Simulation summary

1. TS1 for In–As bond cleavage in In(OH)2(H2O)-AsH2 (InAs cluster model) by aqueous OH⁻, 6 further explicit waters, etchant at 1 mol/L, hydrolysis; at this point: In-As breaks: ωB97M-V/SMD//B3LYP-D4 WBI(In–As_leaving) 0.19, q_IAO(central In) 1.49 e, net atomic charge of the leaving As from IAO population analysis -0.63 e